Compound, Space group, System, Method, Remark, Result
LiPt7, "Fm-3m, cubic", -, HSE06 hybrid DFT, "not checked against measurements; this method has a lower state, which isn't used", "product of bulk resistivity and electron mean free path, ρ₀λ, for constant mean free path 6.05 ×10⁻¹⁶ Ω m²"
gaseous SbH2Ph, -, name: dihydrido(phenyl)antimony, CCSD(T)//ωB97X-D3(BJ), not checked against measurements; the ion is at best metastable, electron affinity E(optimized neutral) − E(optimized anion) -0.33 eV; vertical detachment energy (VDE) of the anion 0.66 eV
HfO2 with the monoclinic P21/c structure and dual cation substitution by Al (3.12%) and Nb (3.12%), -, "zero external stress, random alloy modelled by one Hf30AlNbO64 SQS", r²SCAN+rVV10, -, "Z*(Al), mean 3.50 e; Z*(Hf), mean 5.14 e; Z*(Nb), mean 6.09 e; Z*(O), mean -2.56 e"
"t-BaTiO3, 180° domain wall, (110) wall plane", -, equibiaxial strain of -2.5% transverse to the polar axis, r²SCAN+rVV10, this method missed its lab check, 2ξ (tanh wall profile) 3.1 Å
reaction TiCl2I(g) → TiCl2(g) + I(g), -, -, r²SCAN-D4//ωB97X-D3(BJ), not checked against measurements, ΔE_diss(0 K) 3.23 eV
isolated neutral Li–Re diatomic system, -, "lowest state found, head-on (180° c.m. scattering), c.m. energies", scalar-relativistic ωB97M-V, "not checked against measurements; lacks spin-orbit coupling, which matters here", r_min at 1 eV 1.849 Å; r_min at 3 eV 1.615 Å; r_min at 10 eV 1.249 Å; r_min at 30 eV 0.993 Å; r_min at 100 eV 0.742 Å
wurtzite Al0.67Sc0.33N with Mg on 8.33% of the cation sites and Ti on 8.33% of the cation sites, -, "stress-free, one quasi-random Al24Sc16Ti4Mg4N48 cell, single domain", r2SCAN meta-GGA, not checked against measurements; functionals disagree widely, 33 component of the piezoelectric stress tensor e 3.07 C m⁻²
face-centered cubic rhodium, -, "Co–vacancy pair (VRh–CoRh), in the energetically most favorable arrangement on its migration route", DFT (PBEsol), this method missed its lab check, relaxation volume -7.1 Å³
bare tungsten(110), -, "reaction Mo(cht)(CO)3 → Mo(cht)(CO)2* + CO* (Mo(cht)(CO)3 = tricarbonyl(cycloheptatriene)molybdenum) at a full inhibitor layer of acetic acid (bound by AcOH → C2H3O2* + ½ H2; 7.4 per nm²), in-plane cell area 1.48 nm²", optB88-vdW//r²SCAN+rVV10, "not checked against measurements; from a constrained structure, not a true saddle", "TS energy relative to separated reactants 5.83 eV; activation barrier from the adsorbed state 6.61 eV; ΔETS, inhibited minus uninhibited surface, each at its best site 10.65 eV"
the gas-phase dissociative electron attachment e⁻ + MoO2F → MoOF⁻ + O, -, -, ωB97M-V//ωB97X-D3(BJ), not checked against measurements, "Eth (thermochemical, 0 K) 4.71 eV"
gaseous LaCl3(C2H4), -, name: trichloro(ethylene)lanthanum, ωB97M-V//ωB97X-D3(BJ), -, "ΔE for cation relaxation from the neutral equilibrium structure -1.41 eV; ΔE_relax (anion, neutral geometry → anion geometry) -0.85 eV"
amorphous SiO2 with 4.1 OH/nm², -, "MoO2Cl2 adsorbed on a full inhibitor layer of 2,2,6,6-tetramethyl-3,5-heptanedione (enol) (bound by Hthd + OH* → C11H19O2* + H2O; 1.4 per nm²), less one molecule per cell,, in-plane cell area 1.45 nm²", transition-state theory on r²SCAN+rVV10, not checked against measurements; one patch of a glass that a learned potential made; the slab has a lower form; with estimated vibrations, Arrhenius activation energy for molecular desorption (400 °C) 0.97 eV; log10(A_des / s⁻¹) for molecular desorption at 400 °C 17.9; log10 of the molecular desorption rate constant in s⁻¹ at 250 °C 8.5; log10 of the molecular desorption rate constant in s⁻¹ at 400 °C 10.6; log10 of the molecular desorption rate constant in s⁻¹ at 550 °C 11.9
single substitutional Ti impurity in the surface plane of Nb(110), -, -, RPBE on rescaled rev-vdW-DF2 geometries, the same calculation in rev-vdW-DF2 missed its lab check on pure metals, substitution energy of Ti for Nb relative to bulk Ti and bulk Nb -0.07 eV; energy of segregation from the corresponding site 4.6 Å deep to this site (negative if favorable) -0.15 eV
zinc blende Al0.67Sc0.33N with B on 16.7% of the cation sites, -, "stress-free, one quasi-random Al24Sc16B8N48 cell", r2SCAN meta-GGA, the same calculation in HSE06 missed its lab check, calculated Eg (counting any defect levels) 2.01 eV
one Ni atom on free-standing monolayer 1T-PtSe2 with one Se vacancy in the upper face, -, "where it lands from above, in a periodic sheet of 47 atoms", r²SCAN+rVV10, -, E_HOMO − E_vac (atom side) -5.85 eV; lowest unoccupied level relative to vacuum on the atom side -4.41 eV
gaseous RuI2(CO), -, name: carbonyldiiodoruthenium, r²SCAN-D4//ωB97X-D3(BJ), "not checked against measurements; probably a little low, as the bonds to iodine come out too short", vertical first electron affinity 2.99 eV; vertical detachment energy (VDE) of the anion 3.15 eV
rutile cell of 8 TiO2 formula units with 2 Ti replaced with Zn and 2 O atoms removed, -, "most favorable arrangement found, P1 symmetry, no external stress", r²SCAN+rVV10, not checked against measurements; the rutile cell is probably only metastable, calculated Eg 2.89 eV
a-InGaZnO (In:Ga:Zn = 2:3:1), -, "Ga atom (neighbours O at 1.89, 1.89, 1.93, 2.00 and 2.11 Å; nearest metal Ga at 2.99 Å; 2.66 Å from the defect) at interstitial H (charge 0; as H on metal; nearest metals Zn at 1.8 Å, Ga at 2.6 Å, Ga at 2.7 Å, Ga at 2.9 Å and Zn at 3.1 Å)", HSE06 on r²SCAN geometries, a learned potential made the glass; this form is never the stable one in HSE06, spin-up minus spin-down s-electron count in the atomic PAW sphere -0.002 electrons; p spin population ρp inside the atom's PAW sphere -0.002 electrons; d-orbital spin population in the atom's PAW sphere 0.000 electrons
aqueous half-reaction [RuF3(H2O)3] + e⁻ ⇌ [RuF3(H2O)3]⁻, -, -, PBE0-D3(BJ)/SMD//B3LYP-D4 with no outer waters and a literature proton hydration energy, the same calculation in ωB97M-V/SMD missed its lab check; the method's mean absolute error on like measurements is 0.38 V, standard redox potential (vs. SHE) -0.99 V
clean TiN (100) facet, -, "reaction [C4H4N]* + Ru(tmm)(CO)3 → [C4H4N]Ru(tmm)(CO)2* + CO (Ru(tmm)(CO)3 = tricarbonyl(trimethylenemethane)ruthenium) at a full inhibitor layer of pyrrole (bound by pyrrole → C4H4N* + ½ H2; 3.9 per nm²), less one molecule per cell,, A = 1.78 nm², P = 10 Pa", transition-state theory on optB88-vdW//r²SCAN+rVV10, not checked against measurements; an unconfirmed saddle; with estimated vibrations, "Arrhenius activation energy for reaction from the adsorbed state (250 °C) 1.69 eV; decadic logarithm of the rate coefficient in s⁻¹ for reaction out of the adsorbed state at 250 °C -3.1; log10 kr (reverse reaction, kr in s⁻¹) at 250 °C 11.0; log10 of the reactive uptake coefficient at 250 °C -9.3"
brookite TiO2 with 1 Al for Ti and 1 Sb for Ti in 16 formula units, -, "lowest arrangement found, stress-free, space group P1", r²SCAN+rVV10, not checked against measurements; the brookite cell's phonons weren't tested, average distance from Ti to its bonded neighbors 1.943 Å; Ti-site ECoN 5.8; average distance from Sb to its bonded neighbors 1.974 Å; Sb-site ECoN 6; average distance from Al to its bonded neighbors 1.914 Å; Al-site ECoN 6
gas-phase reaction [ZnH(NH2)]2 → 2 ZnH(NH2), -, -, a collision-limit estimate on CCSD(T)//PBE0-D3(BJ), not checked against measurements, log10 of the upper limit to the high-pressure-limit rate constant (s⁻¹) at 200 °C 2.3; log10 of the upper limit to the high-pressure-limit rate constant (s⁻¹) at 300 °C 5.1; log10 of the upper limit to the high-pressure-limit rate constant (s⁻¹) at 400 °C 7.0
otherwise hydrogen-saturated 2×1 silicon (001) surface, -, "band of the C-Si stretch of SiH2 bonded to C and Cl (mixed with the skeletal bend at C bonded to four Si; one mode per cell) at the reacting site after the step SiH2Cl2(g) → SiH2Cl* + Cl* (at the two atoms of one dimer (bare Si and bare C)), 2.4 nm² per periodic cell", rev-vdW-DF2, the product may have lower forms, harmonic normal-mode frequency 756 cm-1
CCHCH2CCCHCHC/Ir(111), -, -, r²SCAN+rVV10//rev-vdW-DF2, the same calculation in rev-vdW-DF2 missed its lab check, ΔEf [CH4(g)/H2(g) reference] 8.00 eV
MoC, P-6m2, "H migration by the interstitial mechanism, no tunneling, in the fastest direction, along [001], under 1 bar of H2, as if the solution stayed dilute and no compound formed", PBEsol + harmonic transition-state theory on rescaled r²SCAN geometries and vibrations, "not checked against measurements; the barrier along one axis is at rougher settings; one hop wasn't confirmed by a DFT saddle, so a barrier may be higher", base-10 logarithm of the permeability in atoms per meter per second at 100 °C 8.6; base-10 logarithm of the permeability in atoms per meter per second at 400 °C 13.5; base-10 logarithm of the permeability in atoms per meter per second at 800 °C 15.8
"O-deficient, Sm-doped monoclinic Hf0.5Zr0.5O2 (P21/c), 18.8% of cation sites holding Sm and 4.69% of O sites empty for charge neutrality", -, "zero external stress, random alloy modelled by one Hf13Zr13Sm6O61 SQS", HSE06 hybrid DFT, -, "mean static relative permittivity at constant strain 18.1; smallest principal static relative permittivity, strain-clamped 16.0; middle eigenvalue of the static dielectric tensor at fixed strain 18.6; highest principal static k value at fixed strain 19.5"
HfO2 with an amorphous structure, -, "reaction Hf-O + HBr → Hf-Br + H-O of one molecule with one Hf-O bond, one typical site: 2.21 Å bond, attacked Hf with 6 O neighbors, leaving O with 4 Hf neighbors, angles to the bond 92°, 97° and 121°", rev-vdW-DF2 on r²SCAN+rVV10 geometries, the same calculation in r2SCAN+rVV10 missed its lab check on reaction energies; a learned potential made the glass; other bonds change too; the search is unsure in glasses with a metal; the molecule falls apart with no barrier; includes a lasting rearrangement of the glass, "energy of reaction from the separated gas molecule and glass, negative when energetically favored 1.65 eV"
O3* dissociation to O2* and O* on the Ru(0001) surface at a Cp precoverage of 1.9 nm⁻², -, slab cell with a surface area of 1.59 nm², optB88-vdW//rev-vdW-DF2, "the same calculation in rev-vdW-DF2 missed its lab check on clean surfaces' barriers; no saddle, as the path falls straight to the products; a reactant or product has no intact minimum", "barrier along the proposed path, relative to the gas-phase reactant -3.89 eV"
the aqueous cleavage of the Si-N bond of Si(NHSiH3)2(NH2)-NH2 (a cluster model of silicon nitride) by HF with H3O⁺, -, "3 further explicit waters, etchant at 1 mol/L, its parts already together, associative path", DLPNO-CCSD(T)/CBS//B3LYP-D4 plus ωB97M-V/SMD solvation, this method missed its lab check, "complexation free energy at 25 °C (reactant complex minus separated reactants) -23.6 kJ/mol; free energy of activation from the separated reactants to the first transition state at 25 °C (Si–F bond formation with 2 hydrogen transfers) -8.8 kJ/mol; G(first intermediate, adduct) − G(separated reactants) at 25 °C -57.7 kJ/mol; G(INT2, adduct) − G(separated reactants) at 25 °C -108.4 kJ/mol; Gibbs energy ΔG of the post-reactive complex relative to the reactants at infinite separation (25 °C) -161.3 kJ/mol"
bare molybdenum(110), -, "reaction MoOCl4 → MoOCl3* + Cl* at a full inhibitor layer of butanal (bound by butanal → C4H7O* + ½ H2; 5.9 per nm²), less one molecule per cell,, A = 1.54 nm², P = 10 Pa", transition-state theory on r²SCAN+rVV10, "not checked against measurements; a product has no bond to the surface, and might desorb; from a constrained structure, not a true saddle; the adsorbed precursor is ionized, so this holds only at about one per cell; the product can fall back, so it assumes a further step that takes 1 s; the rate leaves out the wait in a deeper state, so may be far too fast; the top may be a constrained point on the way into the layer; with estimated vibrations", "log10(r_net / s⁻¹) per site at 250 °C, competing reactions neglected 0.3; log10(r_net / s⁻¹) per site at 400 °C, competing reactions neglected -0.1; log10(r_net / s⁻¹) per site at 550 °C, competing reactions neglected -1.7"
a-InZnO (In:Zn = 1:3), -, "O atom (neighbours In at 2.13 Å (which has 6 O), In at 2.15 Å (6 O), In at 2.16 Å (6 O), Zn at 2.28 Å (3 O); 3.62 Å from the defect) at an O vacancy (charge 0; the missing O was bonded to 1 In and 3 Zn; nearest metals Zn at 1.7 Å, Zn at 1.9 Å, In at 2.2 Å, Zn at 2.4 Å and Zn at 3.1 Å)", HSE06 on r²SCAN geometries, such values missed their lab check; a learned potential made the glass; it may ionize in a larger cell, ¹⁷O quadrupole coupling C_Q (eQV_zz/h) 3.71 MHz; EFG asymmetry parameter η 0.41
wurtzite Ga0.75Sc0.25N with In on 2.08% of the cation sites, -, "stress-free, one quasi-random Ga35Sc12InN48 cell", DFT-LDA, not checked against measurements, electromechanical coupling factor kt² 7.4 %